{"formula": "HfZrGe2O8", "sg": "P422, tetragonal", "case": "under biaxial strain of +2.4% in the (001) plane", "xc": "PBEsol", "strain-induced change in total energy [meV per atom]": 15.25, "average in-plane normal stress (+ tensile, − compressive) [GPa]": 10.02}
{"formula": "HfO2", "sg": "C2/m, monoclinic", "case": "+1.6% biaxial strain in (100), no Poisson relaxation", "xc": "PBE", "strain-induced change in total energy [meV per atom]": 8.479, "average in-plane normal stress (+ tensile, − compressive) [GPa]": 5.908}
{"formula": "Zr2TiSSe5", "sg": "Cm", "case": "+1% uniaxial strain along [010]", "xc": "r²SCAN+D3(BJ)", "strain-induced change in total energy [meV per atom]": 0.788, "applied uniaxial stress (σ > 0 for tension) [GPa]": 1.134}
{"formula": "TiNbSi4", "sg": "Amm2", "case": "+3% uniaxial strain along [001]", "xc": "PET-OMat-S (machine-learned potential)", "strain-induced change in total energy [meV per atom]": 6.546, "applied uniaxial stress (σ > 0 for tension) [GPa]": 4.583}
{"formula": "GeSiC2", "sg": "P-6m2, hexagonal", "case": "under biaxial strain of +0.75% in the (0001) plane", "xc": "PBE+D3(BJ)", "strain-induced change in total energy [meV per atom]": 3.066, "average in-plane normal stress (+ tensile, − compressive) [GPa]": 4.516}
{"formula": "La2CuAl", "sg": "P4/mmm, tetragonal", "case": "under uniaxial strain of -1.5% in the [001] direction", "xc": "PET-OMAD-S (machine-learned potential)", "remark": "doubtful: it relaxed to a cell whose proportions differ from the given one's by over 8%", "strain-induced change in total energy [meV per atom]": 0.442, "applied uniaxial stress (σ > 0 for tension) [GPa]": -0.404}
{"formula": "Zn2SeTe", "sg": "R3m, rhombohedral", "case": "-3% biaxial strain in (0001), no Poisson relaxation", "xc": "PBEsol", "strain-induced change in total energy [meV per atom]": 22.09, "average in-plane normal stress (+ tensile, − compressive) [GPa]": -4.698}
{"formula": "CdZnGe4O10", "sg": "Amm2, orthorhombic", "case": "under biaxial strain of -1.6% in the (001) plane", "xc": "PET-OMAD-S+D3(BJ) (machine-learned potential)", "remark": "doubtful: it relaxed to a cell whose proportions differ from the given one's by over 8%", "strain-induced change in total energy [meV per atom]": 3.603, "average in-plane normal stress (+ tensile, − compressive) [GPa]": -3.313}
{"formula": "zinc-blende SiGe", "sg": "F-43m, cubic", "case": "under biaxial strain of +1.5% in the (001) plane", "xc": "Tersoff (force field)", "strain-induced change in total energy [meV per atom]": 4.460, "average in-plane normal stress (+ tensile, − compressive) [GPa]": 2.203}
{"formula": "GeSiO4", "sg": "P21212", "case": "+2.4% biaxial strain in the (100) plane", "xc": "PET-OMAD-S (machine-learned potential)", "strain-induced change in total energy [meV per atom]": 15.57, "average in-plane normal stress (+ tensile, − compressive) [GPa]": 11.97}
{"formula": "Au3Ag3Sn2", "sg": "Pmm2, orthorhombic", "case": "under uniaxial strain of -1.6% in the [010] direction", "xc": "PET-OMAD-S (machine-learned potential)", "strain-induced change in total energy [meV per atom]": 1.023, "applied uniaxial stress (σ > 0 for tension) [GPa]": -1.157}
{"formula": "Hf3ZrO8", "sg": "Amm2, orthorhombic", "case": "under uniaxial strain of -1% in the [001] direction", "xc": "r2SCAN", "strain-induced change in total energy [meV per atom]": 1.251, "applied uniaxial stress (σ > 0 for tension) [GPa]": -3.219}